Calculated properties

With non-spin-polarized r²SCAN+rVV10//rev-vdW-DF2 in VASP, we obtain for NHNH* → NHN* + H* on Ru(10-15) (remark: the same calculation in rev-vdW-DF2 missed its lab check; these minima needn't be the lowest) a forward barrier height from the neighbouring reactant-side minimum to the transition state of 1.034 eV and a reverse activation energy relative to the adjacent product-side local minimum of 0.796 eV.